Computed values

Sr2NiRuO6 (P4/mnc, No. 128)
functional: HSE06
maximum magnitude of the atomic-sphere moment μ(Ni): 1.72 Bohr magnetons
maximum magnitude of the atomic-sphere moment μ(Ru): 1.10 Bohr magnetons
maximum magnitude of the atomic-sphere moment μ(O): 0.21 Bohr magnetons